{"formula": "wurtzite GaN", "case": "As atom occupying a N lattice site, charge +1, spin 1/2, about C1 symmetry, nucleus: Ga with 3 N at 1.91 to 1.93 Å and 1 As at 2.31 Å, 2.31 Å from the atom with the most spin", "xc": "DD-PBE0 on HSE06 geometries", "quadrupole coupling eQVzz/h of ⁶⁹Ga [MHz]": 27.5, "net spin on the atom (in its Voronoi cell) [electrons]": 0.029}
{"formula": "beta-Ga2O3", "sg": "C2/m", "case": "Al on Ga's site next to interstitial O, charge -1, spin 1/2, on the Ga site with 6 O at a mean 2.00 Å, about C1 symmetry, nucleus: Ga with 6 O at 1.93 to 2.15 Å, 2.54 Å from the atom with the most spin", "xc": "r2SCAN on HSE06 geometries", "remark": "this charge is never the stable one", "quadrupole coupling eQVzz/h of ⁶⁹Ga [MHz]": 19.9, "net spin on the atom (in its Voronoi cell) [electrons]": -0.005}